DFT results

interstitial hydrogen close to the interface between Al2O3 and In0.5Ga0.5As(110) (0.1 Å into the In0.5Ga0.5As from interface 2, the lower (110) face of In0.5Ga0.5As against Al2O3, bonded to 1 As at charge +1, bonded to 1 Ga at charge -1) was studied in HSE (remark: one site in one model; one charge is only metastable; its depth differs with its charge; this method missed its lab check), where its thermodynamic transition level ε(+1/-1) relative to the valence band maximum of amorphous Al2O3 equals 3.89 eV and its trap level (+1/-1) below EC of a-Al2O3 equals 1.54 eV.